formula; case; method; remark; result
O vacancy with added 2 H near the interface of amorphous Al2O3 on SnO(001); within SnO, 2.7 Å from interface no. 1; r²SCAN+rVV10; "one site in one model; includes a wider rearrangement of the stack; the passivant doesn't stay bonded at the defect; not checked against measurements"; binding energy of 2 H relative to free atoms (positive = bound), in charge state +1 before and after 4.51 eV
V_Si + 2 H near the HfSiO4/Si(001) interface; interface 1 (HfSiO4 on the upper Si(001) face), 3.1 Å into the Si; r²SCAN; "one site in one model; includes a wider rearrangement of the stack; the defect moves or rebonds away from this site; not checked against measurements"; "binding energy of 2 H relative to free atoms (positive = bound), in charge state 0 before and after 5.08 eV; binding energy of 2 H relative to free atoms (positive = bound), in charge state -1 before and after 5.14 eV; dissociation energy into 2 free H atoms, Fermi level at the VBM of Si 5.08 eV; energy gained on binding 2 isolated hydrogen atoms, Fermi level at mid-gap of Si 5.08 eV; binding energy relative to 2 free H atoms (positive if bound), Fermi level at the CBM of Si 5.08 eV"